Within r²SCAN, a Zn atom (bonded to 4 O; 3.01 Å from the defect) at interstitial H (charge -1; as H on metal; nearest metals Zn at 1.6 Å, In at 2.5 Å, Zn at 2.7 Å, Zn at 3.0 Å and In at 3.1 Å) in low-density a-InGaZnO₄ (ρ = 4.75 g/cm³) (remark: not checked against measurements; a learned potential made the glass; usually not the lowest form at this charge; includes a lasting rearrangement of the glass; without the cell's charged background, about 0.2 eV higher per unit of positive charge; with the core hole its sign may differ) is found to have an initial-state Zn 1s binding-energy shift (relative to its element's mean in the defect-free film) of -0.50 eV and an initial-state Zn 1s binding-energy shift (relative to the same atom without the defect) of -0.22 eV.